Calculated properties

According to SCAN+rVV10, BaLaNO (#160) has a hole mass (harmonic mean over directions) of 1.111 m_e.
According to PBEsol, ordered ScTe0.5Se1.5 (#1) (biaxially strained by -4.5% in the (010) plane) has a lowest optical phonon at the zone centre (negative if imaginary) of 41.04 cm⁻¹.
At the WC level, ordered In2.5Al0.5P2Bi (#156) shows a calculated band gap of 0.00 eV.
According to HSE06, ordered Rb2PdAs1.5P0.5 (#6) (remark: doubtful: it includes the strain energy of another functional's geometry) has an energy of mixing from Rb2PdP2 and Rb2PdAs2 in the Cmcm structure of 3.495 meV/atom.
When unstrained AgGaGeSe4 (tetragonal, I-42d) is measured, the density is 5.389 g/cm³ (calculated from X-ray cell). According to r2SCAN, AgGaGeSe4 (#82) (uniaxial strain ∥ [100]: +1.2%) has a lattice constant c of 10.42 Å, a density of 5.242 g/cm³, a mean distance to the nearest neighbour of 2.427 Å, a shortest distance from Ag to its first shell of neighbours of 2.657 Å, a longest distance from Ag to its first shell of neighbours of 2.659 Å and a mean transverse strain of -0.367 %.
At the LDA level, PtHgF6 (#148) shows a volume of 13.1 Å³/atom.
According to r²SCAN+SOC, LaAu2Pt3 (#65) has a volume of 19.5 Å³/atom.
At the r2SCAN level, Mn2CoGa (#99) (remark: without LO-TO splitting) shows a top optical phonon of 282 cm-1.
According to r2SCAN, ScAu2NiB (#123) has an energy of formation of -0.17 eV/atom.
According to r²SCAN+rVV10, ordered Hf0.25Zr0.75Cl2 (#160) (remark: doubtful: it includes the strain energy of another functional's geometry) has an energy of mixing from ZrCl2 and HfCl2 in the R3m structure of -0.052 meV/atom.
According to PBE0, In2Al4P3As3 (#156) ((0001)-plane biaxial strain: +2%, cell clamped out of plane) has a calculated smallest direct gap of 2.271 eV.
At the PBEsol level, Nb3W4Mo (#123) shows a bulk modulus of 263 GPa.
According to r²SCAN+D3(BJ)-ATM, ScZn2 (P-62m) has a density of states within about 0.4 eV of the Fermi level of 0.473 states/eV per atom and an energy relative to the P6/mmm structure of 16.63 meV/atom.
At the GAM level, ordered In0.75Al0.25As0.5Sb0.5 (#156) (uniaxial strain ∥ [0001]: -2%) shows a volume of 32.4 Å³/atom.
According to PET-OMat-S+D3(BJ) (machine-learned potential), BFCl2 (#63) has a lowest optical phonon at the zone centre (negative if imaginary) of 35.47 cm⁻¹.
According to GFN1-xTB (tight binding), Sn8PbSi (#82) has a shear modulus (Hill average) of 18.77 GPa, a Young's modulus (Hill average) of 50.91 GPa, an elastic constant C11 of 79.51 GPa, an elastic constant C12 of 46.41 GPa, an elastic constant C13 of 50.51 GPa and an elastic constant C33 of 76.12 GPa.